crystal	symmetry	functional	result
cesium beryllium sulfide Cs2BeS2	#14	r²SCAN+rVV10	V_zz at the Be nucleus 0.98 ×10²¹ V/m²; electric field gradient asymmetry η at the beryllium nucleus 0.36; Be quadrupolar coupling constant C_Q (absolute value) 1.25 MHz; position of the highest-frequency peak in the beryllium NQR spectrum 0.641 MHz
V-Mn-Fe compound V6Mn5Fe	#71	r²SCAN	V_zz at the Fe nucleus 0.25 ×10²¹ V/m²; electric field gradient asymmetry η at the iron nucleus 0.28
C18H18N4O10S2	#2	r²SCAN+rVV10	V_zz at the S nucleus 0.47 ×10²¹ V/m²; electric field gradient asymmetry η at the sulfur nucleus 0.67; S quadrupolar coupling constant C_Q (absolute value) 0.789 MHz; position of the highest-frequency peak in the sulfur NQR spectrum 0.423 MHz
Sr2SnO2Se2	#12	r²SCAN	V_zz at the Sr nucleus 4.69 ×10²¹ V/m²; electric field gradient asymmetry η at the strontium nucleus 0.69; Sr quadrupolar coupling constant C_Q (absolute value) 34.6 MHz; position of the highest-frequency peak in the strontium NQR spectrum 5.53 MHz; V_zz at the Sn nucleus -23.8 ×10²¹ V/m²; electric field gradient asymmetry η at the tin nucleus 0.01
Cs2RhCl2F4	#139	r²SCAN	V_zz at the Cl nucleus 21.8 ×10²¹ V/m²; electric field gradient asymmetry η at the chlorine nucleus 0.00; Cl quadrupolar coupling constant C_Q (absolute value) 43.0 MHz; position of the highest-frequency peak in the chlorine NQR spectrum 21.5 MHz; V_zz at the F nucleus 15.8 ×10²¹ V/m²; electric field gradient asymmetry η at the fluorine nucleus 0.53
Ca-Y-Rh compound CaY3Rh8	#160	r²SCAN	V_zz at the Ca nucleus -0.03 ×10²¹ V/m²
Ca-Hf-Zr-Ir compound CaHfZrIr2	#119	r²SCAN	V_zz at the Ca nucleus 1.47 ×10²¹ V/m²; electric field gradient asymmetry η at the calcium nucleus 0.00; Ca quadrupolar coupling constant C_Q (absolute value) 1.45 MHz; position of the highest-frequency peak in the calcium NQR spectrum 0.311 MHz; V_zz at the Hf nucleus 15.9 ×10²¹ V/m²; electric field gradient asymmetry η at the hafnium nucleus 0.00
barium iridium tin germanide BaIrSnGe	#129	r²SCAN	V_zz at the Ba nucleus -12.1 ×10²¹ V/m²; electric field gradient asymmetry η at the barium nucleus 0.00; Ba quadrupolar coupling constant C_Q (absolute value) 69.2 MHz; position of the highest-frequency peak in the barium NQR spectrum 34.6 MHz; V_zz at the Sn nucleus -12.4 ×10²¹ V/m²; electric field gradient asymmetry η at the tin nucleus 0.00
titanium tantalum boride TiTa2B6	#191	r²SCAN	V_zz at the Ti nucleus 1.52 ×10²¹ V/m²; electric field gradient asymmetry η at the titanium nucleus 0.00; Ti quadrupolar coupling constant C_Q (absolute value) 9.08 MHz; position of the highest-frequency peak in the titanium NQR spectrum 1.95 MHz; V_zz at the Ta nucleus 10.2 ×10²¹ V/m²; electric field gradient asymmetry η at the tantalum nucleus 0.00
TiTaCAs	#186	r²SCAN	V_zz at the Ti nucleus 0.65 ×10²¹ V/m²; electric field gradient asymmetry η at the titanium nucleus 0.00; Ti quadrupolar coupling constant C_Q (absolute value) 3.90 MHz; position of the highest-frequency peak in the titanium NQR spectrum 0.837 MHz; V_zz at the Ta nucleus -2.19 ×10²¹ V/m²; electric field gradient asymmetry η at the tantalum nucleus 0.00
Sr-In-Ga compound Sr2InGa2	#127	r²SCAN	V_zz at the Sr nucleus 3.45 ×10²¹ V/m²; electric field gradient asymmetry η at the strontium nucleus 0.57; Sr quadrupolar coupling constant C_Q (absolute value) 25.5 MHz; position of the highest-frequency peak in the strontium NQR spectrum 4.13 MHz; V_zz at the In nucleus -5.04 ×10²¹ V/m²; electric field gradient asymmetry η at the indium nucleus 0.00
chromium manganese cobalt silicide CrMn4Co10Si5	#166	r²SCAN	V_zz at the Cr nucleus -0.88 ×10²¹ V/m²; electric field gradient asymmetry η at the chromium nucleus 0.00; Cr quadrupolar coupling constant C_Q (absolute value) 3.20 MHz; position of the highest-frequency peak in the chromium NQR spectrum 1.60 MHz